Relaxed structures from a DFT study of hexafluoroacetylacetone (enol) adsorbed on Si(110), with one H on each top Si atom

They can include metastable forms and reference structures, such as a clean host or a free molecule. Learned potentials proposed many of the starting structures, and made any amorphous part.

A slab (C5F6H26O2Si60), relaxed in r2SCAN+rVV10 with the first 24 atoms held:
99
Lattice="11.531 0 0 0 10.8715 0 0 0 31" pbc="T T F"
H 0 0.874 5
H 3.844 0.874 5
H 7.687 0.874 5
H 1.922 3.203 5
H 5.766 3.203 5
H 9.609 3.203 5
H 0 6.309 5
H 3.844 6.309 5
H 7.687 6.309 5
H 1.922 8.639 5
H 5.766 8.639 5
H 9.609 8.639 5
Si 0 0 6.214
Si 3.844 0 6.214
Si 7.687 0 6.214
Si 1.922 4.077 6.214
Si 5.766 4.077 6.214
Si 9.609 4.077 6.214
Si 0 5.436 6.214
Si 3.844 5.436 6.214
Si 7.687 5.436 6.214
Si 1.922 9.513 6.214
Si 5.766 9.513 6.214
Si 9.609 9.513 6.214
Si -0.001 1.36 8.128
Si 3.845 1.36 8.129
Si 7.688 1.359 8.13
Si 1.922 2.717 8.128
Si 5.767 2.717 8.129
Si 9.609 2.719 8.129
Si 0 6.794 8.13
Si 3.845 6.796 8.126
Si 7.688 6.794 8.13
Si 1.922 8.153 8.126
Si 5.767 8.154 8.129
Si 9.609 8.154 8.129
Si -0.001 0.001 10.046
Si 3.845 0.001 10.049
Si 1.922 4.074 10.048
Si 5.767 4.075 10.048
Si 0.001 5.434 10.05
Si 3.845 5.433 10.04
Si 7.688 5.435 10.05
Si 1.922 9.516 10.04
Si 5.767 9.514 10.049
Si 9.609 9.513 10.049
Si 7.688 0.002 10.051
Si 9.609 4.076 10.051
Si 0 1.356 11.969
Si 3.846 1.355 11.974
Si 7.687 1.359 11.974
Si 1.923 2.715 11.968
Si 5.765 2.72 11.972
Si 9.61 2.718 11.973
Si 0.001 6.796 11.969
Si 3.844 6.794 11.954
Si 7.687 6.794 11.97
Si 1.923 8.155 11.955
Si 5.766 8.154 11.968
Si 9.609 8.153 11.969
Si 1.921 4.081 13.879
Si 5.765 4.088 13.884
Si 9.61 4.088 13.884
Si 0.003 5.429 13.882
Si 3.84 5.427 13.861
Si 7.687 5.431 13.883
Si 1.926 9.525 13.861
Si 5.766 9.515 13.884
Si 9.61 9.517 13.883
Si -0.001 10.861 13.881
Si 3.849 10.864 13.893
Si 7.688 10.86 13.884
H 3.829 6.337 15.047
H 1.926 8.611 15.046
H 3.846 0.871 15.1
H 7.687 0.861 15.097
H 11.529 0.871 15.087
H 1.925 3.204 15.089
H 5.762 3.21 15.093
H 9.612 3.215 15.098
H 0.01 6.304 15.097
H 7.687 6.306 15.095
H 5.772 8.631 15.09
H 9.611 8.641 15.094
F 3.946 4.232 17.086
F 1.852 10.855 17.071
F 0.402 9.249 17.236
H 4.679 7.769 17.543
O 3.855 9.133 17.456
C 2.706 8.698 17.587
C 3.418 6.431 17.748
O 4.678 6.763 17.659
C 2.381 7.315 17.714
C 1.564 9.726 17.712
F 1.929 4.602 17.79
H 1.36 6.978 17.791
C 3.212 4.94 17.95
F 1.382 10.015 19.012
F 3.586 4.591 19.189

A slab (C5F6H26O2Si60), relaxed in r2SCAN+rVV10 with the first 24 atoms held:
99
Lattice="11.531 0 0 0 10.8715 0 0 0 31" pbc="T T F"
H 0 0.874 5
H 3.844 0.874 5
H 7.687 0.874 5
H 1.922 3.203 5
H 5.766 3.203 5
H 9.609 3.203 5
H 0 6.309 5
H 3.844 6.309 5
H 7.687 6.309 5
H 1.922 8.639 5
H 5.766 8.639 5
H 9.609 8.639 5
Si 0 0 6.214
Si 3.844 0 6.214
Si 7.687 0 6.214
Si 1.922 4.077 6.214
Si 5.766 4.077 6.214
Si 9.609 4.077 6.214
Si 0 5.436 6.214
Si 3.844 5.436 6.214
Si 7.687 5.436 6.214
Si 1.922 9.513 6.214
Si 5.766 9.513 6.214
Si 9.609 9.513 6.214
Si 0 1.358 8.13
Si 3.845 1.36 8.126
Si 7.688 1.358 8.13
Si 1.922 2.717 8.126
Si 5.767 2.718 8.129
Si 9.609 2.718 8.129
Si -0.001 6.795 8.128
Si 3.845 6.795 8.129
Si 7.688 6.794 8.13
Si 1.922 8.153 8.128
Si 5.767 8.153 8.129
Si 9.609 8.154 8.13
Si 7.688 -0.001 10.05
Si 1.922 4.08 10.04
Si 5.766 4.077 10.049
Si 9.609 4.076 10.049
Si 3.845 5.437 10.049
Si 11.53 5.436 10.046
Si 1.922 9.511 10.047
Si 5.766 9.511 10.049
Si 3.844 10.869 10.04
Si 7.688 5.437 10.051
Si 9.609 9.511 10.051
Si 0 10.87 10.05
Si 0.001 1.359 11.97
Si 3.843 1.358 11.955
Si 7.687 1.358 11.97
Si 1.923 2.719 11.956
Si 5.765 2.718 11.969
Si 9.609 2.717 11.97
Si 0 6.791 11.968
Si 3.846 6.79 11.973
Si 7.687 6.794 11.974
Si 1.923 8.15 11.966
Si 5.765 8.155 11.972
Si 9.61 8.154 11.973
Si 1.926 4.09 13.861
Si 5.766 4.08 13.884
Si 9.61 4.081 13.883
Si 3.849 5.429 13.892
Si 7.687 5.424 13.884
Si 11.529 5.426 13.881
Si 1.921 9.515 13.878
Si 5.765 9.523 13.885
Si 9.61 9.523 13.884
Si 0.003 10.863 13.882
Si 3.84 10.862 13.862
Si 7.687 10.866 13.884
H 3.828 0.898 15.049
H 1.925 3.178 15.048
H 0.011 0.867 15.097
H 7.686 0.87 15.096
H 5.77 3.196 15.091
H 9.611 3.205 15.094
H 3.845 6.307 15.099
H 7.687 6.297 15.098
H 11.527 6.308 15.086
H 1.925 8.634 15.085
H 5.762 8.646 15.094
H 9.611 8.65 15.098
F 1.846 5.421 17.063
F 3.934 9.663 17.101
F 0.383 3.83 17.244
O 3.837 3.691 17.49
H 4.648 2.323 17.574
C 2.683 3.263 17.598
C 3.377 0.989 17.743
O 4.64 1.315 17.678
C 2.345 1.881 17.703
C 1.549 4.301 17.715
F 1.882 10.038 17.696
H 1.321 1.55 17.757
C 3.157 10.369 17.926
F 1.372 4.603 19.012
F 3.46 10.014 19.183

A slab (C5F6H26O2Si60), relaxed in r2SCAN+rVV10 with the first 24 atoms held:
99
Lattice="11.531 0 0 0 10.8715 0 0 0 31" pbc="T T F"
H 0 0.874 5
H 3.844 0.874 5
H 7.687 0.874 5
H 1.922 3.203 5
H 5.766 3.203 5
H 9.609 3.203 5
H 0 6.309 5
H 3.844 6.309 5
H 7.687 6.309 5
H 1.922 8.639 5
H 5.766 8.639 5
H 9.609 8.639 5
Si 0 0 6.214
Si 3.844 0 6.214
Si 7.687 0 6.214
Si 1.922 4.077 6.214
Si 5.766 4.077 6.214
Si 9.609 4.077 6.214
Si 0 5.436 6.214
Si 3.844 5.436 6.214
Si 7.687 5.436 6.214
Si 1.922 9.513 6.214
Si 5.766 9.513 6.214
Si 9.609 9.513 6.214
Si 0 1.358 8.13
Si 3.843 1.358 8.129
Si 7.688 1.36 8.126
Si 1.922 2.718 8.13
Si 5.765 2.717 8.125
Si 9.61 2.718 8.13
Si 0 6.795 8.129
Si 3.843 6.795 8.129
Si 7.688 6.795 8.129
Si 1.921 8.154 8.129
Si 5.765 8.153 8.13
Si 9.61 8.153 8.128
Si 1.921 4.078 10.049
Si 5.765 4.08 10.039
Si 9.61 4.079 10.049
Si 3.843 5.438 10.049
Si 9.61 9.51 10.047
Si 0 10.87 10.049
Si 3.842 10.869 10.048
Si 7.688 10.867 10.04
Si 0 5.438 10.05
Si 7.688 5.438 10.05
Si 1.922 9.509 10.051
Si 5.764 9.51 10.051
Si 5.765 2.715 11.949
Si 0.001 1.357 11.969
Si 3.842 1.358 11.965
Si 7.687 1.358 11.953
Si 1.921 2.719 11.969
Si 9.61 2.716 11.966
Si 3.845 6.79 11.976
Si 7.687 6.795 11.974
Si 11.53 6.795 11.974
Si 1.923 8.152 11.975
Si 5.764 8.155 11.977
Si 9.608 8.157 11.972
Si 3.842 0.001 13.883
Si 1.92 4.078 13.887
Si 5.767 4.076 13.858
Si 9.608 4.079 13.88
Si -0.001 5.423 13.883
Si 3.844 5.418 13.888
Si 7.687 5.421 13.883
Si 1.923 9.524 13.884
Si 5.763 9.529 13.887
Si 9.609 9.525 13.884
Si 0.001 10.867 13.884
Si 7.687 10.869 13.864
H 7.685 0.912 15.047
H 5.778 3.158 15.04
H 0.004 0.877 15.091
H 3.84 0.88 15.092
H 1.913 3.197 15.094
H 9.605 3.202 15.092
H 3.858 6.297 15.096
H 7.678 6.288 15.101
H 11.526 6.296 15.098
H 9.598 8.643 15.089
H 1.925 8.652 15.098
H 5.772 8.661 15.105
F 3.921 4 17.088
F 9.491 10.749 17.061
F 5.904 4.863 17.266
O 4.899 1.556 17.594
O 6.882 0.025 17.721
H 5.923 0.35 17.652
F 9.822 1.923 17.699
C 7.101 2.377 17.717
C 5.683 2.51 17.652
H 7.752 3.236 17.744
C 5.074 3.923 17.747
C 7.607 1.11 17.758
C 9.091 0.826 17.913
F 4.84 4.209 19.039
F 9.341 0.393 19.157

A slab (C5F6H26O2Si60), relaxed in r2SCAN+rVV10 with the first 24 atoms held:
99
Lattice="11.531 0 0 0 10.8715 0 0 0 31" pbc="T T F"
H 0 0.874 5
H 3.844 0.874 5
H 7.687 0.874 5
H 1.922 3.203 5
H 5.766 3.203 5
H 9.609 3.203 5
H 0 6.309 5
H 3.844 6.309 5
H 7.687 6.309 5
H 1.922 8.639 5
H 5.766 8.639 5
H 9.609 8.639 5
Si 0 0 6.214
Si 3.844 0 6.214
Si 7.687 0 6.214
Si 1.922 4.077 6.214
Si 5.766 4.077 6.214
Si 9.609 4.077 6.214
Si 0 5.436 6.214
Si 3.844 5.436 6.214
Si 7.687 5.436 6.214
Si 1.922 9.513 6.214
Si 5.766 9.513 6.214
Si 9.609 9.513 6.214
Si 0 1.361 8.125
Si 3.845 1.361 8.125
Si 7.688 1.359 8.13
Si 1.922 2.719 8.128
Si 5.767 2.719 8.13
Si 9.609 2.719 8.13
Si 0 6.795 8.129
Si 3.845 6.795 8.129
Si 7.688 6.795 8.129
Si 1.923 8.152 8.129
Si 5.767 8.153 8.128
Si 9.609 8.153 8.129
Si 7.689 -0.001 10.049
Si 1.923 4.082 10.045
Si 5.768 4.079 10.05
Si 9.609 4.079 10.049
Si 1.923 9.51 10.049
Si 5.768 9.511 10.048
Si 9.609 9.51 10.05
Si 0.001 10.868 10.038
Si 3.845 10.868 10.038
Si 0 5.439 10.05
Si 3.846 5.439 10.05
Si 7.689 5.44 10.052
Si 0.001 1.361 11.949
Si 3.846 1.36 11.949
Si 7.689 1.358 11.969
Si 1.924 2.718 11.958
Si 5.768 2.719 11.969
Si 9.61 2.719 11.968
Si 0 6.794 11.975
Si 3.848 6.793 11.975
Si 7.689 6.795 11.976
Si 1.924 8.151 11.972
Si 5.767 8.158 11.974
Si 9.611 8.158 11.976
Si 7.69 0.002 13.889
Si 1.924 4.078 13.873
Si 5.766 4.077 13.887
Si 9.611 4.078 13.885
Si 0.002 5.42 13.883
Si 3.846 5.421 13.885
Si 7.688 5.421 13.885
Si 1.925 9.527 13.879
Si 5.77 9.528 13.886
Si 9.611 9.53 13.888
Si 0.005 10.869 13.856
Si 3.845 10.868 13.857
H 0.027 0.912 15.037
H 3.829 0.915 15.036
H 7.69 0.883 15.096
H 1.925 3.191 15.076
H 5.763 3.199 15.097
H 9.615 3.2 15.095
H 0.009 6.292 15.098
H 3.838 6.294 15.098
H 7.689 6.294 15.098
H 5.762 8.647 15.092
H 1.924 8.664 15.102
H 9.622 8.655 15.1
F 10.008 1.065 17.138
F 5.501 1.026 17.177
F 4.402 10.028 17.233
F 11.018 10.037 17.423
C 1.951 0.417 17.628
C 3.165 1.165 17.618
O 3.221 2.4 17.583
H 1.668 2.744 17.602
H 1.949 10.211 17.639
C 0.782 1.122 17.667
O 0.707 2.425 17.654
C 4.49 0.39 17.76
C 10.964 0.441 17.827
F 4.775 0.254 19.067
F 10.611 0.45 19.122

A slab (C5F6H26O2Si60), relaxed in r2SCAN+rVV10 with the first 24 atoms held:
99
Lattice="11.531 0 0 0 10.8715 0 0 0 31" pbc="T T F"
H 0 0.874 5
H 3.844 0.874 5
H 7.687 0.874 5
H 1.922 3.203 5
H 5.766 3.203 5
H 9.609 3.203 5
H 0 6.309 5
H 3.844 6.309 5
H 7.687 6.309 5
H 1.922 8.639 5
H 5.766 8.639 5
H 9.609 8.639 5
Si 0 0 6.214
Si 3.844 0 6.214
Si 7.687 0 6.214
Si 1.922 4.077 6.214
Si 5.766 4.077 6.214
Si 9.609 4.077 6.214
Si 0 5.436 6.214
Si 3.844 5.436 6.214
Si 7.687 5.436 6.214
Si 1.922 9.513 6.214
Si 5.766 9.513 6.214
Si 9.609 9.513 6.214
Si 0 1.362 8.122
Si 3.844 1.356 8.141
Si 7.687 1.361 8.127
Si 1.923 2.717 8.129
Si 5.763 2.717 8.129
Si 9.609 2.718 8.127
Si 0.002 6.794 8.13
Si 3.843 6.794 8.128
Si 7.686 6.794 8.129
Si 1.923 8.155 8.128
Si 5.763 8.154 8.126
Si 9.609 8.152 8.127
Si -0.001 0.004 10.035
Si 7.688 0.005 10.046
Si 5.761 4.071 10.05
Si 9.61 4.074 10.048
Si 0.003 5.432 10.05
Si 3.841 5.433 10.046
Si 7.686 5.428 10.043
Si 1.92 9.519 10.043
Si 5.765 9.52 10.039
Si 9.609 9.517 10.041
Si 3.842 0.004 10.077
Si 1.924 4.07 10.052
Si 5.767 8.14 11.935
Si 3.845 1.359 12.022
Si 7.686 1.359 11.97
Si 11.528 1.352 11.956
Si 1.917 2.715 11.979
Si 5.767 2.723 11.98
Si 9.61 2.717 11.97
Si 0 6.799 11.964
Si 3.835 6.802 11.957
Si 7.694 6.791 11.955
Si 1.919 8.167 11.961
Si 9.609 8.154 11.954
Si 1.919 4.111 13.87
Si 5.768 4.111 13.873
Si 9.608 4.088 13.88
Si 3.844 5.446 13.872
Si 7.694 5.441 13.873
Si 11.523 5.441 13.881
Si 1.907 9.511 13.894
Si 5.787 9.483 13.852
Si 9.61 9.506 13.871
Si 3.859 10.831 13.934
Si 7.694 10.85 13.872
Si 11.516 10.863 13.865
H 11.474 0.903 15.04
H 5.818 8.571 15.04
H 7.689 0.841 15.09
H 5.762 3.248 15.084
H 9.606 3.219 15.096
H 1.921 3.251 15.092
H 3.837 6.323 15.083
H 7.701 6.321 15.081
H 11.522 6.316 15.093
H 1.869 8.587 15.068
H 9.611 8.63 15.081
O 3.945 0.897 15.344
H 2.239 1.726 16.392
H 5.127 10.424 16.412
C 4.32 0.278 16.575
O 1.541 1.322 16.932
F 6.106 1.805 16.947
F 11.38 9.994 17.181
C 3.18 10.468 17.268
C 1.963 0.135 17.387
C 4.944 1.367 17.453
F 4.132 2.432 17.581
H 3.357 9.496 17.704
C 0.83 10.275 18.064
F 1.228 9.117 18.602
F 5.196 0.886 18.678
F 0.286 0.148 19.035

A slab (C5F6H26O2Si60), relaxed in r2SCAN+rVV10 with the first 24 atoms held:
99
Lattice="11.531 0 0 0 10.8715 0 0 0 31" pbc="T T F"
H 0 0.874 5
H 3.844 0.874 5
H 7.687 0.874 5
H 1.922 3.203 5
H 5.766 3.203 5
H 9.609 3.203 5
H 0 6.309 5
H 3.844 6.309 5
H 7.687 6.309 5
H 1.922 8.639 5
H 5.766 8.639 5
H 9.609 8.639 5
Si 0 0 6.214
Si 3.844 0 6.214
Si 7.687 0 6.214
Si 1.922 4.077 6.214
Si 5.766 4.077 6.214
Si 9.609 4.077 6.214
Si 0 5.436 6.214
Si 3.844 5.436 6.214
Si 7.687 5.436 6.214
Si 1.922 9.513 6.214
Si 5.766 9.513 6.214
Si 9.609 9.513 6.214
Si -0.001 1.361 8.127
Si 3.844 1.36 8.128
Si 7.687 1.356 8.142
Si 1.921 2.718 8.128
Si 5.768 2.716 8.122
Si 9.608 2.716 8.127
Si -0.001 6.794 8.13
Si 3.845 6.794 8.129
Si 7.688 6.794 8.13
Si 1.922 8.152 8.128
Si 5.768 8.155 8.128
Si 9.608 8.154 8.124
Si 0.001 0.004 10.046
Si 3.845 0.002 10.048
Si 1.92 4.074 10.048
Si 5.771 4.07 10.037
Si 9.607 4.07 10.048
Si 3.844 5.426 10.042
Si 7.69 5.433 10.048
Si 1.923 9.519 10.041
Si 5.768 9.515 10.047
Si 9.608 9.52 10.035
Si 7.688 0.004 10.08
Si 11.528 5.435 10.051
Si 5.761 8.132 11.945
Si 9.6 8.168 11.947
Si 7.691 1.344 12.038
Si 0.004 1.361 11.968
Si 3.851 1.36 11.968
Si 1.927 2.72 11.972
Si 5.774 2.718 11.956
Si 9.61 2.714 11.973
Si 3.833 6.789 11.955
Si 7.691 6.788 11.972
Si 11.528 6.811 11.962
Si 1.923 8.161 11.957
Si 5.757 4.098 13.846
Si 1.925 4.094 13.878
Si 9.626 4.106 13.861
Si 0.011 5.448 13.872
Si 3.842 5.441 13.874
Si 7.688 5.425 13.892
Si 1.93 9.516 13.876
Si 5.744 9.467 13.869
Si 9.625 9.5 13.885
Si 0.01 10.856 13.872
Si 3.853 10.855 13.874
Si 7.659 10.805 13.966
H 5.712 3.181 15.009
H 9.706 8.535 15.017
H 3.865 0.849 15.094
H 0.018 0.86 15.087
H 1.916 3.225 15.095
H 9.674 3.226 15.066
H 0.008 6.313 15.09
H 3.848 6.318 15.082
H 7.687 6.298 15.104
H 1.927 8.64 15.087
H 5.724 8.594 15.083
O 7.419 0.773 15.413
H 9.371 1.162 16.036
C 8.35 1.119 16.431
H 5.833 1.337 16.553
F 8.688 9.69 16.953
O 5.61 2.102 17.109
C 7.993 2.424 17.075
F 5.642 4.861 17.221
C 6.739 2.782 17.362
H 8.798 3.084 17.36
C 8.351 0.006 17.486
C 6.415 4.099 18.023
F 7.145 10.725 18.053
F 7.517 4.804 18.306
F 9.238 0.285 18.451
F 5.737 3.913 19.163
